First-principles data

| crystal | space group | method | remark | σ/τ (undoped, 300 K) [×10¹⁸ per Ω m s] | σ/τ (undoped, 600 K) [×10¹⁸ per Ω m s] | σ/τ (undoped, 900 K) [×10¹⁸ per Ω m s] |
|---|---|---|---|---|---|---|
| CaAuP | P63/mmc | r²SCAN+SOC | The undoped crystal's own electrons and holes change the coefficient by 10 μV/K or more up to 10²⁰ per cm³ at 300 K, up to 10²⁰ at 600 K and up to 10²⁰ at 900 K, and the second set's often at heavier doping and lower temperature too. Those values, of which some even have their sign reversed, hang on the overlap, and on giving electrons and holes the same relaxation time. r2SCAN can close a real gap | 24 | 27 | 31 |